First-principles data

## Al₀.₆₇Sc₀.₃₃N, layered hexagonal, buckling suppressed by constraint, B dopant on 8.33% of cation sites, cell and ions relaxed to zero stress, single Al₂₈Sc₁₆B₄N₄₈ SQS cell
PBEsol results
remark: not checked against measurements
energy relative to the wurtzite phase: 107.2 meV per formula unit

## AlN constrained to the flat-layered hexagonal structure with Sc (16.7% of total cations) progressively filling consecutive cation layers stacked along [0001], variable-cell relaxation to zero stress, Al₄₀Sc₈N₄₈ supercell
PBEsol results
remark: not checked against measurements
energy relative to the wurtzite phase: 109.1 meV per formula unit

## B1-phase AlN with B occupying 20.8% of cation sites, cell and ions relaxed to zero stress, single Al₃₈B₁₀N₄₈ SQS cell
r2SCAN results
remark: the same calculation in r2SCAN+rVV10 missed its lab check
energy relative to the wurtzite phase: 476.9 meV per formula unit

## rock-salt phase of Al₀.₆₇Sc₀.₃₃N containing 18.8 at.% Be (cation basis) with a compensating N-site vacancy fraction of 6.25%, cell and ions relaxed to zero stress, single Al₂₃Sc₁₆Be₉N₄₅ SQS cell
r2SCAN results
remark: the same calculation in r2SCAN+rVV10 missed its lab check
energy relative to the wurtzite phase: 109.5 meV per formula unit

## layered hexagonal (held flat) GaN with Zn on 4.17% of the cation sites and Zr on 4.17% of the cation sites, stress-free, one quasi-random Ga44Zn2Zr2N48 cell
r2SCAN results
remark: not checked against measurements
energy relative to the wurtzite phase: 432.9 meV per formula unit

## B1-phase AlN with Sc occupying 4.17% of cation sites, cell and ions relaxed to zero stress, single Al₄₆Sc₂N₄₈ SQS cell
LDA results
remark: the same calculation in r2SCAN+rVV10 missed its lab check
energy relative to the wurtzite phase: 170.3 meV per formula unit

## zinc-blende-type AlN alloyed with Y at a cation fraction of 8.33%, cell and ions relaxed to zero stress, single Al₄₄Y₄N₄₈ SQS cell
r2SCAN results
remark: not checked against measurements
energy relative to the wurtzite phase: 91.7 meV per formula unit

## layered hexagonal Al₀.₇₅Sc₀.₂₅N with Si donors on 18.8% of the cation sublattice and compensating metal-site vacancies on 6.25% of it, flat layers imposed, cell and ions relaxed to zero stress, single Al₂₄Sc₁₂Si₉N₄₈ SQS cell
LDA results
remark: not checked against measurements
energy relative to the wurtzite phase: 84.2 meV per formula unit

## rock salt GaN with Yb on 4.17% of the cation sites, stress-free, one quasi-random Ga46Yb2N48 cell
r²SCAN+rVV10 results
remark: this method missed its lab check
energy relative to the wurtzite phase: 817.7 meV per formula unit

## Ca/Ge co-substituted GaN in the layered hexagonal phase, kept flat, with cation-site fractions of 8.33% and 8.33%, respectively, cell and ions relaxed to zero stress, single Ga₄₀Ca₄Ge₄N₄₈ SQS cell
r²SCAN+rVV10 results
remark: not checked against measurements
energy relative to the wurtzite phase: 421.7 meV per formula unit

## rocksalt-structured Al₀.₇₅Sc₀.₂₅N with substitutional Ge (18.8% of cation sites) and charge-compensating cation vacancies (6.25% of cation sites), cell and ions relaxed to zero stress, single Al₂₄Sc₁₂Ge₉N₄₈ SQS cell
HSE06 on r²SCAN+rVV10 geometries results
remark: the same calculation in r2SCAN+rVV10 missed its lab check
energy relative to the wurtzite phase: 219.5 meV per formula unit

## Mg/Hf co-doped rocksalt GaN with 8.33% Mg and 8.33% Hf on the cation sites, cell and ions relaxed to zero stress, single Ga₄₀Mg₄Hf₄N₄₈ SQS cell
r²SCAN+rVV10 results
remark: this method missed its lab check
energy relative to the wurtzite phase: 622.6 meV per formula unit